crystal; symmetry; functional; remark; mixing energy relative to Ti2VTa2C5 and Hf2VTa2C5 in the R3m structure [meV/atom]
Hf3TiV2Ta4C10; Pm; r2SCAN+SOC; doubtful: it includes the strain energy of another functional's geometry; 5.207